Relaxed structures from a DFT study of interstitial H near the interface of Al2O3 on In-terminated InAs(001)

They can include metastable forms and reference structures, such as a clean host or a free molecule. Learned potentials proposed many of the starting structures, and made any amorphous part.

A periodic cell (Al62As40H3In48O104, charge -1), relaxed in r2SCAN:
257
Lattice="12.2171 0 0 0 12.2171 0 -0.1269 -0.2775 28.9809" pbc="T T T"
In 3.228 5.437 0.041
In 2.801 0.138 0.36
In 6.315 8.728 0.494
In 11.96 9.015 0.476
In 8.973 6.151 0.594
In 6.087 3.12 0.701
In 9.234 11.767 0.718
As 1.344 4.16 1.451
As 4.449 7.319 1.65
As 10.792 1.352 1.824
As 1.489 10.554 1.785
As 4.413 1.517 1.93
As 7.383 10.564 2.037
As 10.669 7.426 2.108
As 7.562 4.636 2.19
In 0.154 5.803 3.218
In 3.02 8.96 3.223
In 9.201 2.933 3.316
In 2.836 3.067 3.337
In 9.071 9.033 3.433
In 0.051 12.075 3.406
In 5.9 6.088 3.53
In 5.919 12.177 3.464
As 1.52 7.449 4.827
As 1.49 1.431 4.941
As 7.608 1.431 4.866
As 10.739 4.432 4.861
As 4.458 10.504 4.883
As 10.649 10.576 4.902
As 4.419 4.458 4.964
As 7.531 7.561 4.986
In 9.128 5.949 6.337
In 12.172 8.97 6.35
In 6.049 2.938 6.393
In 2.989 12.07 6.412
In 9.095 12.091 6.411
In 12.142 2.901 6.453
In 2.968 6.014 6.497
In 6.033 9.092 6.477
As 4.541 1.376 7.931
As 7.587 4.465 7.912
As 10.625 7.466 7.915
As 1.446 10.536 7.906
As 10.595 1.397 7.969
As 1.437 4.438 7.986
As 4.552 7.517 7.995
As 7.571 10.604 7.996
In 2.994 2.896 9.447
In 9.096 8.997 9.442
In 3.031 9.094 9.442
In 12.132 12.053 9.429
In 6.051 -0.088 9.533
In 9.068 2.94 9.469
In 12.085 5.921 9.494
In 6.074 5.952 9.495
As 1.506 7.48 10.848
As 1.429 1.377 10.971
As 4.545 4.37 10.992
As 7.598 7.479 11.024
As 10.623 10.538 10.96
As 4.496 10.616 11.044
As 7.567 1.466 11.058
As 10.574 4.391 11.086
In 2.971 5.948 12.388
In 0.041 9.01 12.357
In 6.031 9.015 12.505
In 9.116 12.093 12.479
In 2.967 -0.037 12.565
In 12.111 2.81 12.571
In 9.11 5.988 12.623
In 6.021 2.917 12.659
As 4.393 7.5 13.913
As 10.846 7.505 13.901
As 7.5 10.662 13.946
As 1.452 4.432 13.967
As 1.418 10.574 13.981
As 10.663 1.224 14.191
As 4.46 1.396 14.227
As 7.471 4.538 14.208
In 9.217 9.149 15.156
In 8.785 2.594 15.376
In 3.19 3.298 15.534
In 0.016 5.946 15.524
In 2.937 9.131 15.527
In 5.732 6.005 15.647
H 8.244 7.707 15.634
In 12.01 11.672 15.733
In 5.887 11.883 15.722
O 7.209 1.328 16.003
O 4.743 10.087 16.116
O 11.007 9.896 16.262
O 4.011 5.018 16.522
O 10.9 5.106 16.746
O 6.397 7.549 16.924
O 1.395 6.717 16.982
O 3.788 7.705 17.135
O 1.19 0.067 17.226
Al 5.176 8.768 17.216
O 2.383 2.612 17.337
O 8.333 9.795 17.275
O 8.936 2.662 17.424
O 1.747 9.625 17.479
Al 3.036 6.112 17.599
O 9.752 7.709 17.589
Al 7.964 8.056 17.59
Al 9.801 5.934 17.736
Al 7.264 1.357 17.773
O 11.457 1.769 17.779
O 8.151 5.326 17.794
Al 10.727 9.191 17.849
O 6.012 0.079 17.94
Al 0.926 1.677 17.928
Al 1.324 8.073 18.128
O 8.661 0.456 18.444
Al 1.859 11.14 18.389
Al 8.676 10.951 18.538
Al 8.212 3.778 18.572
O 5.73 9.635 18.599
Al 9.985 1.748 18.71
O 6.717 2.791 18.724
O 10.437 10.665 18.802
O 11.992 8.456 18.907
O 3.433 11.475 18.909
Al 2.929 3.133 18.961
O 2.604 4.871 18.952
Al 5.108 11.238 19.002
O 2.431 7.349 19.294
O 7.573 7.697 19.317
O 5.514 5.129 19.421
O 10.006 5.868 19.481
O 1.587 2.126 19.587
O 9.2 3.032 19.86
Al 6.373 6.505 19.901
O 0.789 11.52 19.879
Al 5.788 3.541 20.042
O 8.043 10.22 19.962
O 4.225 2.636 20.077
Al 6.572 9.163 20.2
Al 11.197 11.507 20.161
O 10.619 0.934 20.301
O 0.224 6.182 20.323
O 5.264 7.828 20.328
Al 1.933 5.693 20.422
O 11.545 3.393 20.455
Al 11.128 5.038 20.535
Al 3.558 7.912 20.542
Al 11.637 7.827 20.562
Al 9.061 6.612 20.839
O 5.547 10.776 20.768
Al 0.825 2.793 21.035
O 9.894 8.156 20.953
O 2.975 9.424 21.218
O 7.457 6.074 21.251
Al 1.543 -0.07 21.418
Al 10.098 2.391 21.364
Al 8.93 9.734 21.441
O 3.088 6.509 21.492
O 10.61 10.53 21.527
O 3.298 0.077 21.613
O 5.922 1.085 21.64
Al 4.222 1.641 21.638
O 6.698 3.585 21.557
O 1.708 4.229 21.562
O 10.11 5.521 21.872
O 0.312 8.286 21.945
O 7.357 8.801 21.931
Al 4.09 10.643 21.936
O 0.839 1.394 22.089
O 8.771 1.674 22.337
Al 6.601 11.747 22.258
O 8.28 11.16 22.362
Al 1.669 9.333 22.507
O 0.848 10.928 22.465
Al 7.073 2.181 22.594
Al 7.075 5.14 22.721
O 3.807 2.709 22.916
O 11.005 2.962 22.907
O 5.265 5.166 22.974
Al 4.024 6.414 22.961
O 4.826 7.926 23.118
Al 11.426 10.756 23.108
O 5.362 10.939 23.178
Al 1.499 4.583 23.347
O 0.129 5.621 23.384
Al 6.534 8.153 23.381
Al 8.988 0.211 23.455
O 10.866 0.213 23.5
O 8.454 4.328 23.513
Al 12.103 1.687 23.647
Al 10.45 4.968 23.587
O 3.025 10.379 23.588
O 7.152 0.588 23.765
Al 0.021 7.433 23.798
O 1.801 8.211 23.824
Al 4.77 3.736 23.909
O 2.839 5.571 24.035
O 7.216 6.613 23.97
O 6.312 2.85 24.144
O 11.49 9.344 24.164
O 1.074 3.149 24.261
O 10.473 6.731 24.292
Al 4.257 11.305 24.458
O 6.571 9.085 24.951
O 8.95 11.38 24.961
O 4.479 0.684 25.053
Al 8.361 3.632 25.13
Al 2.655 9.168 25.07
O 0.744 0.873 25.162
Al 6.472 1.291 25.302
O 10.093 4.158 25.314
O 4.517 4.539 25.537
Al 7.517 10.463 25.514
Al 3.406 5.948 25.725
O 0.395 7.499 25.677
Al 7.315 6.395 25.767
O 3.581 7.749 25.757
O 4.207 10.158 25.799
O 8.153 2.004 25.86
Al 1.336 2.461 25.864
Al 11.98 9.237 25.902
Al 10.443 6.86 26.029
O 1.406 10.13 25.966
O 7.258 4.62 26.154
Al 5.21 8.445 26.174
O 6.464 11.727 26.179
O 11.356 10.839 26.445
Al 0.627 11.788 26.403
O 8.747 7.088 26.486
Al 4.107 1.391 26.638
O 5.85 6.877 26.552
Al 9.69 11.226 26.588
O 5.641 2.256 26.668
O 2.796 2.42 26.719
Al 5.663 4.037 26.773
H 11.279 0.831 26.889
Al 10.917 4.013 26.86
O 8.467 9.92 26.876
O 0.212 3.151 27.008
O 10.764 8.367 26.972
O 2.296 5.645 27.057
O 11.402 5.697 27.064
Al 5.153 10.986 27.11
Al 0.755 6.579 27.164
Al 8.604 1.819 27.608
Al 9.122 8.556 27.75
O 5.538 9.402 27.721
O 4.155 0.001 27.785
O 9.181 0.151 27.783
O 9.953 2.927 27.858
O 1.194 0.211 27.965
H 9.113 5.061 28.115
In 11.716 1.644 28.416
O 4.988 4.293 28.391
O 0.982 7.542 28.556
O 7.444 1.799 28.859
O 8.042 7.749 28.945
O 10.033 9.738 28.967

A periodic cell (Al62As40H3In48O104, charge -1), relaxed in r2SCAN:
257
Lattice="12.2171 0 0 0 12.2171 0 -0.1269 -0.2775 28.9809" pbc="T T T"
In 3.33 5.498 0.03
In 12.046 2.654 0.139
In 2.691 0.216 0.195
H 1.192 1.405 0.317
In 6.105 2.78 0.446
In 6.349 8.743 0.507
In 11.937 9.066 0.487
In 8.94 6.131 0.595
In 9.169 11.907 0.569
As 1.377 4.436 1.556
As 4.45 7.364 1.65
As 1.452 10.638 1.72
As 4.355 1.475 1.889
As 10.594 1.395 1.969
As 7.453 4.49 1.994
As 7.402 10.634 1.991
As 10.607 7.471 2.091
In 2.973 9.025 3.167
In 2.843 3.047 3.315
In 0.038 5.942 3.342
In 5.883 -0.03 3.435
In 9.05 2.976 3.399
In 5.914 6.003 3.429
In 9.036 9.095 3.412
In -0.013 12.114 3.382
As 1.51 7.536 4.849
As 7.507 1.437 4.923
As 1.45 1.452 4.917
As 4.383 4.485 4.94
As 10.661 4.455 4.888
As 7.493 7.543 4.906
As 4.425 10.516 4.859
As 10.617 10.601 4.909
In 12.103 2.916 6.444
In 5.963 2.954 6.42
In 9.071 5.992 6.351
In 12.125 9.012 6.375
In 5.995 9.062 6.426
In 2.952 12.087 6.389
In 9.049 12.106 6.415
In 2.943 6.039 6.484
As 4.473 1.383 7.949
As 7.533 4.484 7.912
As 10.582 7.49 7.926
As 1.414 10.569 7.913
As 10.556 1.414 7.965
As 1.4 4.461 7.968
As 4.521 7.53 7.993
As 7.518 10.588 7.968
In 9.046 9.014 9.447
In 2.995 9.109 9.437
In 12.091 12.075 9.435
In 2.934 2.912 9.454
In 9.024 2.957 9.462
In 12.046 5.932 9.489
In 6.033 5.965 9.504
In 6.009 12.122 9.515
As 1.47 7.492 10.843
As 1.381 1.392 10.985
As 7.528 1.465 11.041
As 4.499 4.38 10.992
As 7.558 7.49 11.034
As 10.583 10.549 10.96
As 4.459 10.624 11.046
As 10.535 4.4 11.083
In 2.931 5.96 12.391
In 0.002 9.018 12.357
In 9.075 -0.116 12.477
In 5.99 9.025 12.513
In 2.927 -0.03 12.565
In 12.063 2.821 12.582
In 5.981 2.916 12.646
In 9.076 5.996 12.625
As 4.354 7.506 13.92
As 10.814 7.51 13.905
As 1.418 4.436 13.97
As 1.383 10.577 13.986
As 7.465 10.668 13.952
As 10.619 1.226 14.197
As 4.429 1.394 14.223
As 7.432 4.536 14.199
In 9.173 9.143 15.164
In 8.732 2.588 15.374
In 3.164 3.299 15.529
In -0.015 5.948 15.528
In 2.901 9.133 15.537
In 5.704 6.007 15.643
H 8.204 7.696 15.627
In 11.97 11.671 15.738
In 5.847 11.878 15.73
O 7.156 1.331 16.016
O 4.706 10.084 16.133
O 10.97 9.892 16.265
O 3.987 5.016 16.521
O 10.872 5.106 16.751
O 6.363 7.544 16.932
O 1.365 6.707 16.993
O 3.753 7.7 17.148
O 1.161 0.058 17.23
Al 5.141 8.761 17.229
O 2.37 2.606 17.334
O 8.285 9.785 17.28
O 8.899 2.659 17.42
O 1.715 9.617 17.491
Al 3.008 6.101 17.601
O 9.715 7.707 17.592
Al 7.926 8.046 17.609
Al 9.77 5.93 17.74
Al 7.224 1.347 17.784
O 11.431 1.764 17.769
O 8.121 5.322 17.795
Al 0.904 1.675 17.915
Al 10.701 9.182 17.851
O 5.978 0.066 17.954
Al 1.298 8.063 18.14
O 8.63 0.448 18.436
Al 1.827 11.134 18.4
Al 8.64 10.941 18.54
Al 8.17 3.773 18.568
O 5.692 9.621 18.618
Al 9.955 1.745 18.696
O 6.685 2.776 18.745
O 10.404 10.656 18.8
O 11.961 8.443 18.913
O 3.398 11.469 18.927
Al 2.917 3.119 18.966
O 2.588 4.859 18.956
Al 5.074 11.227 19.019
O 2.4 7.34 19.311
O 7.541 7.68 19.335
O 5.503 5.107 19.452
O 9.982 5.871 19.485
O 1.568 2.108 19.571
O 9.166 3.032 19.851
Al 6.343 6.493 19.935
O 0.756 11.507 19.893
O 8.015 10.206 19.967
O 4.197 2.624 20.109
Al 5.769 3.521 20.081
Al 6.541 9.154 20.219
Al 11.162 11.503 20.155
O 10.579 0.928 20.289
O 0.2 6.168 20.331
O 11.518 3.382 20.432
Al 1.912 5.676 20.431
O 5.236 7.818 20.35
Al 11.1 5.025 20.533
Al 11.603 7.809 20.564
Al 3.529 7.9 20.556
O 5.52 10.773 20.783
Al 9.03 6.597 20.85
Al 0.797 2.779 21.004
O 9.864 8.142 20.966
O 2.951 9.415 21.231
Al 10.047 2.384 21.347
O 7.428 6.067 21.284
Al 1.517 -0.083 21.429
Al 8.903 9.722 21.446
O 3.069 6.491 21.504
O 10.59 10.515 21.518
O 3.27 0.066 21.644
O 6.673 3.569 21.601
O 1.694 4.196 21.553
O 5.887 1.083 21.7
Al 4.187 1.636 21.68
O 10.073 5.492 21.87
O 7.336 8.79 21.947
O 0.269 8.27 21.956
Al 4.074 10.633 21.959
O 0.802 1.392 22.07
O 8.731 1.665 22.333
Al 6.585 11.75 22.288
O 8.258 11.156 22.365
Al 1.639 9.302 22.506
O 0.843 10.911 22.493
Al 7.043 2.175 22.655
Al 7.046 5.134 22.757
O 10.946 2.98 22.883
O 3.767 2.699 22.962
O 5.236 5.149 22.985
Al 3.999 6.401 22.98
O 4.814 7.915 23.14
Al 11.398 10.753 23.097
O 5.36 10.922 23.195
Al 1.482 4.53 23.346
O 0.12 5.583 23.342
Al 8.976 0.206 23.448
O 10.836 0.223 23.437
Al 6.526 8.144 23.411
O 8.421 4.308 23.549
Al 12.047 1.706 23.613
Al 10.432 4.91 23.572
O 3.049 10.336 23.609
O 7.156 0.583 23.82
Al 0.016 7.37 23.77
O 1.834 8.12 23.771
Al 4.734 3.731 23.952
O 2.822 5.509 24.046
O 7.188 6.597 24.018
O 6.271 2.828 24.216
O 11.478 9.353 24.169
O 0.976 3.139 24.283
O 10.47 6.679 24.285
Al 4.286 11.256 24.505
O 9.034 11.342 24.939
Al 2.752 9.054 24.988
O 6.614 9.094 24.966
O 4.48 0.621 25.135
O 0.637 0.859 25.068
Al 8.339 3.623 25.169
O 10.097 4.081 25.318
Al 6.433 1.264 25.392
O 4.583 4.613 25.547
Al 7.577 10.472 25.518
O 0.369 7.447 25.645
Al 3.384 5.907 25.725
O 3.662 7.687 25.734
Al 7.334 6.39 25.824
O 1.481 9.964 25.834
O 8.157 2.011 25.929
Al 1.332 2.376 25.862
Al 12.03 9.216 25.878
O 4.259 10.127 25.851
Al 10.484 6.862 26.019
Al 0.931 11.661 26.108
O 7.261 4.609 26.209
Al 5.265 8.457 26.228
O 6.536 11.724 26.2
O 11.566 10.922 26.442
O 2.898 2.644 26.475
O 8.792 7.093 26.494
Al 9.852 11.166 26.537
Al 3.905 1.286 26.698
O 5.942 6.934 26.681
O 5.587 2.208 26.779
Al 5.644 3.997 26.788
Al 10.96 3.958 26.832
O 10.783 8.411 26.937
O 8.534 9.967 26.892
O 11.442 5.647 27.041
O 2.098 0.2 27.127
O 0.182 2.968 27.059
O 2.301 5.664 27.086
Al 0.759 6.584 27.169
Al 5.225 11.018 27.163
Al 8.787 1.773 27.6
O 9.629 0.233 27.657
Al 9.145 8.571 27.757
O 5.606 9.427 27.754
O 4.434 0.078 27.985
O 10.033 2.974 27.976
H 9.19 5.126 28.096
O 5.004 4.244 28.42
O 0.942 7.609 28.517
O 7.635 1.439 28.86
O 10.031 9.799 28.946
O 8.074 7.762 28.956

A periodic cell (Al62As40H3In48O104, charge -1), relaxed in r2SCAN:
257
Lattice="12.2171 0 0 0 12.2171 0 -0.1269 -0.2775 28.9809" pbc="T T T"
In 3.307 5.463 0.043
In 2.661 0.128 0.342
In 6.35 8.809 0.533
In 11.9 9.099 0.536
In 8.951 6.16 0.6
In 9.666 11.615 0.649
In 6.133 3.054 0.687
H 11.503 11.269 0.751
As 1.398 4.229 1.468
As 4.476 7.369 1.662
As 4.398 1.48 1.868
As 10.678 1.498 1.933
As 1.535 10.522 1.862
As 7.556 10.668 1.928
As 10.635 7.447 2.14
As 7.542 4.645 2.174
In 2.877 3.025 3.34
In 0.093 5.838 3.274
In 3.116 9.003 3.282
In 9.181 3.059 3.427
In 0.03 12.142 3.358
In 5.985 12.166 3.386
In 5.908 6.113 3.518
In 9.048 9.066 3.46
As 1.544 7.477 4.819
As 1.493 1.44 4.945
As 7.589 1.459 4.869
As 4.421 4.479 4.949
As 4.549 10.546 4.907
As 10.66 10.614 4.889
As 10.747 4.489 4.967
As 7.526 7.577 5.003
In 12.179 9 6.333
In 6.033 2.949 6.397
In 9.124 6.011 6.399
In 3.018 12.091 6.402
In 9.097 12.119 6.398
In 12.166 2.906 6.486
In 2.966 6.026 6.493
In 6.061 9.109 6.52
As 4.537 1.398 7.949
As 7.574 4.481 7.919
As 10.639 7.522 7.94
As 1.462 10.556 7.892
As 10.595 1.407 7.978
As 1.451 4.458 8.004
As 4.551 7.526 7.999
As 7.596 10.634 8.016
In 3.027 9.105 9.439
In 12.138 12.058 9.427
In 6.054 -0.071 9.538
In 2.996 2.913 9.467
In 9.063 2.956 9.468
In 12.084 5.941 9.496
In 6.064 5.961 9.507
In 9.105 9.031 9.471
As 1.504 7.494 10.852
As 1.424 1.389 10.974
As 4.538 4.386 11.015
As 7.594 7.493 11.025
As 4.493 10.629 11.04
As 10.637 10.557 10.983
As 7.565 1.485 11.064
As 10.57 4.408 11.082
In 2.949 5.956 12.401
In 0.038 9.007 12.371
In 9.111 -0.108 12.479
In 6.016 9.019 12.501
In 2.966 -0.027 12.562
In 12.103 2.823 12.566
In 9.104 6 12.621
In 6.016 2.928 12.668
As 4.376 7.508 13.915
As 10.839 7.503 13.916
As 7.491 10.666 13.933
As 1.423 4.445 13.983
As 1.417 10.582 13.976
As 10.658 1.237 14.187
As 4.456 1.4 14.229
As 7.468 4.552 14.212
In 9.21 9.165 15.15
In 8.775 2.596 15.364
In 3.172 3.297 15.524
In 2.921 9.135 15.526
In -0.01 5.947 15.564
In 5.719 6.012 15.638
H 8.262 7.714 15.657
In 12.001 11.678 15.713
In 5.883 11.876 15.717
O 7.209 1.324 15.984
O 4.722 10.092 16.114
O 11.005 9.899 16.252
O 3.999 5.018 16.508
O 10.923 5.146 16.86
O 6.38 7.574 16.889
O 1.395 6.728 16.989
O 1.178 0.079 17.204
O 3.77 7.708 17.164
Al 5.155 8.777 17.218
O 8.294 9.83 17.243
O 2.358 2.627 17.331
O 8.921 2.67 17.414
O 1.74 9.634 17.481
Al 3.032 6.104 17.591
O 9.735 7.743 17.625
Al 7.944 8.09 17.567
Al 7.26 1.365 17.753
O 11.443 1.789 17.767
O 8.148 5.346 17.829
Al 9.787 5.974 17.807
Al 10.743 9.2 17.844
O 6.008 0.088 17.922
Al 0.909 1.682 17.915
Al 1.333 8.081 18.139
O 8.652 0.466 18.439
Al 1.856 11.159 18.371
Al 8.666 10.958 18.522
Al 8.201 3.783 18.566
O 5.691 9.649 18.602
Al 9.974 1.756 18.7
O 6.701 2.803 18.691
O 10.432 10.674 18.779
O 2.581 4.884 18.947
O 11.99 8.456 18.912
O 3.422 11.514 18.896
Al 2.9 3.145 18.955
Al 5.097 11.264 18.995
O 2.403 7.359 19.335
O 7.523 7.739 19.277
O 5.489 5.157 19.373
O 1.567 2.122 19.584
O 9.977 5.897 19.557
O 9.203 3.051 19.849
O 0.781 11.549 19.849
Al 6.378 6.516 19.864
O 8.049 10.212 19.945
Al 5.745 3.557 19.981
O 4.197 2.65 20.06
Al 11.191 11.518 20.136
Al 6.564 9.171 20.182
O 10.622 0.944 20.284
O 5.264 7.828 20.35
Al 1.925 5.716 20.426
O 0.196 6.172 20.357
O 11.535 3.379 20.507
Al 11.108 5.019 20.548
Al 11.632 7.832 20.565
Al 3.56 7.917 20.56
O 5.555 10.828 20.752
Al 0.839 2.802 21.037
Al 9.077 6.577 20.97
O 9.896 8.129 21.028
O 7.445 6.051 21.228
O 3.005 9.456 21.197
Al 1.541 -0.021 21.38
Al 10.087 2.388 21.36
Al 8.915 9.735 21.436
O 6.6 3.596 21.503
O 1.719 4.236 21.541
O 3.091 6.509 21.512
O 10.597 10.541 21.499
O 3.292 0.132 21.598
O 5.903 1.157 21.727
Al 4.214 1.709 21.667
O 10.09 5.401 21.948
O 0.34 8.305 21.92
O 7.365 8.778 21.913
Al 4.099 10.705 21.899
O 0.817 1.417 22.107
O 8.772 1.63 22.286
O 8.252 11.154 22.348
Al 6.6 11.828 22.281
O 0.843 10.965 22.408
Al 1.688 9.383 22.47
Al 7.126 2.322 22.687
Al 6.987 5.072 22.66
O 3.629 2.794 22.887
O 11 3.009 22.976
O 5.229 5.131 23.038
Al 4.02 6.411 22.987
Al 11.432 10.787 23.062
O 4.848 7.899 23.16
O 5.356 10.97 23.169
Al 6.562 8.097 23.346
Al 8.981 0.192 23.436
Al 1.659 4.522 23.357
O 0.287 5.597 23.395
O 10.856 0.229 23.488
O 8.082 3.922 23.471
Al 10.77 4.941 23.576
O 2.991 10.415 23.556
Al 12.083 1.698 23.671
O 7.201 0.59 23.808
Al 0.131 7.457 23.78
O 1.858 8.224 23.751
O 7.276 6.527 23.884
Al 4.653 3.702 23.951
O 2.913 5.573 24.11
O 11.545 9.407 24.126
O 6.052 2.678 24.192
O 10.603 6.725 24.193
O 1.098 3.137 24.297
Al 4.225 11.303 24.433
O 6.574 9.01 24.928
O 8.94 11.293 24.922
O 4.364 0.657 25.073
Al 2.601 9.181 25.063
Al 8.355 3.588 25.156
O 0.571 0.927 25.274
Al 6.424 1.252 25.316
O 10.044 4.238 25.253
Al 7.462 10.439 25.465
O 4.429 4.378 25.614
O 0.496 7.614 25.644
Al 7.204 6.29 25.671
O 4.205 10.133 25.744
Al 3.611 5.998 25.813
O 3.469 7.811 25.803
O 8.146 1.98 25.888
Al 1.319 2.467 25.915
Al 10.379 6.847 25.903
Al 11.95 9.277 25.867
O 1.406 10.209 25.966
O 7.205 4.551 26.149
Al 5.136 8.437 26.078
O 5.583 6.719 26.222
O 6.403 11.688 26.159
O 8.659 6.976 26.354
Al 0.63 11.791 26.441
O 11.346 10.897 26.48
Al 9.643 11.106 26.546
Al 4.058 1.308 26.678
O 10.597 8.413 26.685
O 5.614 2.121 26.765
O 2.73 2.307 26.837
Al 5.635 3.894 26.781
Al 10.907 4.067 26.82
O 11.448 5.749 26.913
O 8.351 9.894 26.869
O 0.209 3.209 27.029
O 2.378 5.728 27.105
Al 0.806 6.661 27.108
Al 5.106 10.911 27.101
Al 8.699 1.743 27.607
Al 8.982 8.419 27.608
O 9.4 0.125 27.728
O 5.511 9.305 27.664
O 4.033 -0.126 27.776
O 10.079 2.835 27.786
O 0.933 0.368 28.017
H 9.403 5.056 28.188
O 5.028 4.261 28.402
O 0.858 7.687 28.469
O 7.817 7.528 28.71
O 7.54 1.818 28.842
In 11.942 2.082 28.807
O 9.827 9.337 28.915
